Q: What does DFT-PBEsol give for the band of the Ge-Si stretch of SiH3 bonded to Ge (2 modes per cell) at the reacting site after the step Si2H6(g) → SiH3* + SiH3* (at the two atoms of one dimer (bare Ge and bare Ge)) on Ge (001) (2×1 phase, H-capped elsewhere) (2.6 nm² cell) (remark: not checked against measurements; the product may have lower forms)?
A: The integrated IR absorption intensity per cell, polarised along the surface normal is 0.0 km/mol.

Task: estimate the r²SCAN+rVV10 result for the band of the antisymmetric Si-O stretch of OH bonded to Si (mixed with the bend of OH bonded to Si; motion of the slab's own bonds; one mode per cell) at the reacting site before the step O-H* + SiMe3Cl → O-SiMe3* + HCl on amorphous SiO2 with 4.1 OH per nm² (1.5 nm² cell) (remark: not checked against measurements; one small patch, and a learned potential made the glass).
Answer: integrated IR absorption intensity per cell, polarised along the surface normal 39 km/mol

Q: What does DFT-PBEsol give for the band of the symmetric N-H stretch of weakly hydrogen-bonded NH2 bonded to Si (one mode per cell) at the reacting site after the step N-H* + SiMe3Cl → N-SiMe3* + HCl on β-Si3N4(0001) (NH2: 6.0 nm⁻², NH: 6.0 nm⁻²) (1.5 nm² cell) (remark: not checked against measurements; the product may have lower forms)?
A: The integrated IR absorption intensity per cell, polarised along the surface normal is 0.2 km/mol.

Q: What does DFT-PBEsol give for the band of the bend of OH bonded to two Al (the 2nd highest in wavenumber of 3 such; 2 modes per cell) at the reacting site before the step O-H* + MoCl5 → O-MoCl4* + HCl on α-Al2O3(0001) (hydroxylated, bridging OH: 15.3 nm⁻²) (1.4 nm² cell) (remark: not checked against measurements; less sure, as it couples to atoms that were held; rough, from few k-points)?
A: The IR band intensity per simulation cell (sum over both field directions parallel to the surface) is 240 km/mol.

Task: estimate the rev-vdW-DF2 result for the band of the bend of SiH bonded to Ge and two Si (4 modes per cell) at the reacting site before the step H* + H* → H2(g) (at two bonded surface atoms (Si-H and Ge-H)) on H-covered Si(110) surface (1.3 nm² cell) (remark: not checked against measurements).
Answer: integrated IR absorption intensity per cell, polarised along the surface normal 1.6 km/mol

Task: estimate the DFT-PBEsol result for the band of the Hf-O stretch of OH bonded to Hf (3 modes per cell) on amorphous HfO2 surface with 6.7 OH groups per nm² (1.2 nm² cell) (remark: not checked against measurements; one small patch, and a learned potential made the glass).
Answer: integrated IR absorption intensity per cell, polarised along the surface normal 67 km/mol

Q: What does DFT-PBEsol give for the band of the skeletal bend at C bonded to As and three C (mixed with the bend of AsH bonded to Al and C; bend of AsH bonded to three Al; the 2nd highest in wavenumber of 3 such; one mode per cell) at the reacting site after the step AsH2C(CH3)3(g) → AsHC(CH3)3* + H* (at two bonded surface atoms (bare Al and bare As)) on clean AlAs(110) (1.4 nm² cell) (remark: not checked against measurements; the product may have lower forms)?
A: The integrated IR absorption intensity per cell, polarised along the surface normal is 0.2 km/mol.

Task: estimate the r²SCAN+rVV10 result for the band of the bend of GeH bonded to two Ge and Si (2 modes per cell) at the reacting site before the step Si-H* + Hf(NMe2)4 → Si-Hf(NMe2)3* + HNMe2 on Si0.5Ge0.5(100)-(2×1) with the single dangling bond of every dimer atom passivated by H (1.2 nm² cell) (remark: not checked against measurements; this method's intensities are noisy on Si and Ge, and weak ones by twofold or more; one random arrangement of the alloy).
Answer: integrated IR absorption intensity per cell, polarised along the surface normal 0.6 km/mol

Task: estimate the DFT-PBEsol result for the band of the torsion of OH2 bonded to Ga (mixed with the torsion of OH bonded to Ga; the 3rd highest in wavenumber of 3 such; one mode per cell) on GaN(0001) with Ga on-top site coverages θ(OH) = 0.75 and θ(H2O) = 0.25 (1.0 nm² cell) (remark: not checked against measurements; the slab has an unscreened polarization field; rough, from few k-points).
Answer: IR band intensity per simulation cell (sum over both field directions parallel to the surface) 120 km/mol

Q: What does rev-vdW-DF2 give for the band of the symmetric C-H stretch of CH3 bonded to Si (3 modes per cell) at the reacting site after the step O-H* + SiMe3(NMe2) → O-SiMe3* + HNMe2 on (0001) facet of hexagonal wurtzite ZnO hydroxylated to 5.6 bridging OH sites per nm² (1.1 nm² cell) (remark: not checked against measurements; the slab has an unscreened polarization field; the product may have lower forms)?
A: The integrated IR absorption intensity per cell, polarised along the surface normal is 2.8 km/mol.

Q: What does DFT-PBEsol give for the band of the wag of NH2 bonded to Al and Mo (mixed with the twist of NH2 bonded to Al and Mo; one mode per cell) at the reacting site after the step N-H* + MoO2Cl2 → N-MoO2Cl* + HCl on AlN(10-10), with one NH2 on each top Al and one H on each top N (0.9 nm² cell) (remark: not checked against measurements; the product may have lower forms)?
A: The integrated IR absorption intensity per cell, polarised along the surface normal is 5.3 km/mol.

Task: estimate the DFT-PBEsol result for the band of the symmetric Si-H stretch of SiH3 bonded to Si (one mode per cell) at the reacting site after the step SiH4(g) → SiH3* + H* (at the two atoms of one dimer (bare Si and bare Si)) on clean Si0.75Ge0.25(001)-2×1 (2.4 nm² cell) (remark: not checked against measurements; the product may have lower forms; rough, from few k-points).
Answer: IR band intensity per simulation cell (sum over both field directions parallel to the surface) 99 km/mol